DFT results

Crystal	Case	Method	Remark	Result
tungsten substituting for copper at the coincidence interface of Al-terminated θ-phase CuAl₂(001) with TiN(001)	one solute atom per 0.72 nm², with TiN strained 0.3% and 0.3% to fit a 1:4 surface-cell match at 0° rotation	r2SCAN	not checked against measurements; an idealized interface, with no sites tried inside the TiN; may depend strongly on the coverage	free-surface segregation energy from a substitutional site in bulk CuAl2 (negative if bound) (solute on the TiN fracture surface) 4.34 eV
Zr-for-Cu substitution at the Al-terminated θ-CuAl₂(001) ∥ 2L graphene CSL interface	solute coverage of one atom per 1.08 nm², surface unit cells matched 3:20, relative rotation 15°, 3.5% and -0.4% strain on graphene	r2SCAN+rVV10	not checked against measurements; an idealized interface, with no sites tried inside the graphene; a lower, rearranged form isn't counted	free-surface segregation energy from a substitutional site in bulk CuAl2 (negative if bound) (solute on the CuAl2 fracture surface) -1.41 eV